DFT results

single Sn atom on free-standing ML 1H-MoS2 with an in-plane S divacancy, both vacancies in the top face at adjacent sites; HSE06+rVV10 on r²SCAN+rVV10 geometries (remark: the same calculation in r2SCAN+rVV10 missed its lab check); E_ads at the most favorable site, referenced to the isolated atom, positive for binding 3.79 eV; saddle-point energy for passing through, measured from the free-atom limit 1.56 eV; ΔE at the most stable site, relative to an adatom on the defect-free sheet -2.64 eV; energy change from an adatom on the pristine sheet to the transition state for crossing the sheet 2.71 eV
single Ta atom on unsupported 1H-phase WS2 monolayer with one W atom removed; rev-vdW-DF2 on r²SCAN+rVV10 geometries (remark: the same calculation in r2SCAN+rVV10 missed its lab check); E_ads at the most favorable site, referenced to the isolated atom, positive for binding 15.23 eV; ΔE at the most stable site, relative to an adatom on the defect-free sheet -12.99 eV
single Pd atom on freestanding 1T-ZrS2 monolayer with one S vacancy in the top S layer; HSE06+rVV10 on r²SCAN+rVV10 geometries (remark: the same calculation in r2SCAN+rVV10 missed its lab check); E_ads at the most favorable site, referenced to the isolated atom, positive for binding 4.28 eV; saddle-point energy for passing through, measured from the free-atom limit -2.29 eV; ΔE at the most stable site, relative to an adatom on the defect-free sheet -0.78 eV; energy change from an adatom on the pristine sheet to the transition state for crossing the sheet 1.22 eV
one F atom on free-standing monolayer h-BN with a four-atom hole (one N and its three neighbours) whose 6 rim atoms are replaced by O; r²SCAN+rVV10 (remark: barely checked against measurements); binding energy Eb at the lowest-energy site (with respect to the isolated atom, positive for binding) 1.83 eV; energy relative to ½ F2 (at its deepest site) -0.98 eV; energy relative to an adatom on the pristine sheet (at its deepest site) -0.20 eV
atomic H (one atom) on free-standing graphene with a single-ring hexavacancy lined by 6 N atoms in place of its rim carbons; rev-vdW-DF2 on r²SCAN+rVV10 geometries (remark: barely checked against measurements); binding energy Eb at the lowest-energy site (with respect to the isolated atom, positive for binding) 3.50 eV; energy relative to ½ H2 (at its deepest site) -1.08 eV; energy relative to an adatom on the pristine sheet (at its deepest site) -2.55 eV
Cu [Fm-3m], Ti_Cu–P_Cu defect pair, 108-site supercell, pair separation 4.45 Å, lattice-site separation 4.37 Å, 2 common host neighbors; PBEsol on rescaled r²SCAN geometries (remark: the same calculation in r2SCAN missed its lab check on indium's pairs in Cu and Ag); binding energy of the complex (positive if association is favoured) 0.016 eV
Ag single atom on defective free-standing 1H-WS2 monolayer with a four-atom vacancy (1 W + 3 neighbouring S) cut from the upper side; rev-vdW-DF2 on r²SCAN+rVV10 geometries (remark: the same calculation in r2SCAN+rVV10 missed its lab check); E_ads at the most favorable site, referenced to the isolated atom, positive for binding 2.26 eV; saddle-point energy for passing through, measured from the free-atom limit -1.82 eV; ΔE at the most stable site, relative to an adatom on the defect-free sheet -1.69 eV; energy change from an adatom on the pristine sheet to the transition state for crossing the sheet -1.25 eV
Al [Fm-3m], Mn-N pair (Mn on Al's site and interstitial N), 108-site supercell, 1.93 Å apart, sharing no host neighbours, N beside 3 Al; PBEsol on rescaled r²SCAN geometries (remark: not checked against measurements; takes r2SCAN's k-mesh correction, which is too large for this functional); binding energy of the complex (positive if association is favoured) -0.380 eV